amorphous In-Ga-Zn-O (In:Ga:Zn = 3:1:2), O atom (bonded to 1 In, 1 Ga and 1 Zn at 1.85 to 2.16 Å), defect-free, quenched sample 7
functional: LAK on r2SCAN geometries
remark: such values missed their lab check; a learned potential made the glass
nuclear quadrupole coupling constant C_Q of ¹⁷O: 4.18 MHz